First-principles data

AuAlS2 (space group R-3m) was studied in r²SCAN, where its distance to the next valence band equals 0.06 eV.
Within r²SCAN, ScSrPO (space group Pmc21, orthorhombic) is found to have a distance to the next valence band of 0.16 eV.
Within r²SCAN+rVV10, C8H12Br4Se (space group P-1) is found to have a distance to the next valence band of 0.00 eV.
HfLa2CaO6 (space group P21/c, monoclinic) was studied in r²SCAN, where its distance to the next valence band equals 0.00 eV.
Within r²SCAN+rVV10, CaAgCsCl4 (space group P21/m, monoclinic) is found to have a distance to the next valence band of 0.02 eV.
Within r²SCAN+rVV10, Cs3IBr2 (space group P-3m1, trigonal) is found to have a distance to the next valence band of 0.00 eV.
Within r²SCAN+rVV10, Pb4CaS5 (space group Immm, orthorhombic) is found to have a distance to the next valence band of 0.41 eV.
Within r²SCAN, WAlYO6 (space group P-31c, trigonal) is found to have a distance to the next valence band of 0.00 eV.
C8H10N6O5 (space group P21, monoclinic) was studied in r²SCAN+rVV10, where its distance to the next valence band equals 0.00 eV.
HfSr2S4 (space group P21/m, monoclinic) was studied in r²SCAN+rVV10, where its distance to the next valence band equals 0.20 eV.
Within r²SCAN+rVV10, Sc2GeI2 (space group R-3m, rhombohedral) is found to have a distance to the next valence band of 0.00 eV.
Within r²SCAN, TaGaSr4O8 (space group Cmmm, orthorhombic) is found to have a distance to the next valence band of 0.05 eV.
MoTlO2F3 (space group Imma, orthorhombic) was studied in r²SCAN+rVV10, where its distance to the next valence band equals 0.25 eV.
GaS (space group R-3m) was studied in r²SCAN+rVV10, where its distance to the next valence band equals 1.52 eV.
URh2O6 (space group P42/mnm, tetragonal) was studied in r²SCAN, where its distance to the next valence band equals 0.00 eV.
BiTb3Rb4S8 (space group R-3m, rhombohedral) was studied in r²SCAN+rVV10, where its distance to the next valence band equals 0.38 eV.
Tl3Rb2CsF6 (space group C2/m, monoclinic) was studied in r²SCAN, where its distance to the next valence band equals 0.20 eV.
Within r²SCAN+rVV10, PbTlAsF6 (space group P3, trigonal) is found to have a distance to the next valence band of 0.24 eV.
C11H17NO2 (space group P21, monoclinic) was studied in r²SCAN+rVV10, where its distance to the next valence band equals 0.00 eV.
BeLiF3 (space group C2/c, monoclinic) was studied in r²SCAN, where its distance to the next valence band equals 0.11 eV.
Ag2LiSbSe4 (space group I-4, tetragonal) was studied in r²SCAN+rVV10, where its distance to the next valence band equals 0.06 eV.
KAg2GaF6 (space group P21/c) was studied in r²SCAN, where its distance to the next valence band equals 0.00 eV.
Mg2CsP3O10 (space group Pbcn, orthorhombic) was studied in r²SCAN, where its distance to the next valence band equals 0.00 eV.
Hf5Rb4O12 (space group P-3m1, trigonal) was studied in r²SCAN, where its distance to the next valence band equals 0.07 eV.
Rb3LaPm2S6 (space group C2/m) was studied in r²SCAN+rVV10, where its distance to the next valence band equals 0.00 eV.
Within r²SCAN+rVV10, BaPb2Cl6 (space group P-31m) is found to have a distance to the next valence band of 0.30 eV.
Within r²SCAN+rVV10, TiTl4Se4 (space group P21/c, monoclinic) is found to have a distance to the next valence band of 0.00 eV.
Within r²SCAN+rVV10, W3Se2S4 (space group P-6m2, hexagonal) is found to have a distance to the next valence band of 0.09 eV.
InLiCs2As2 (space group Ibam, orthorhombic) was studied in r²SCAN+rVV10, where its distance to the next valence band equals 0.09 eV.
Zn3AsAt3 (space group Pm, monoclinic) was studied in r²SCAN+rVV10, where its distance to the next valence band equals 0.02 eV.
RbMg4Sb2As (space group P4/mmm) was studied in r²SCAN+rVV10, where its distance to the next valence band equals 0.03 eV.
Ca3TeO6 (space group P21/c) was studied in r²SCAN, where its distance to the next valence band equals 0.00 eV.